{"compound": "C2H4N2S2", "space_group": "P2_1/c, No. 14", "method": "GW (G0W0@r2SCAN)", "calculated band gap [eV]": 4.03}